DFT results

When an O atom (bonded to 1 In, 1 Ga and 1 Zn at 1.85 to 2.07 Å) in a-InGaZnO4 (low density, 5.24 g/cc) (sample 2, generated by quenching, no defect introduced) is calculated with HSE06 on r2SCAN geometries (remark: such values missed their lab check; a learned potential made the glass), the ¹⁷O quadrupolar coupling constant C_Q is 4.61 MHz.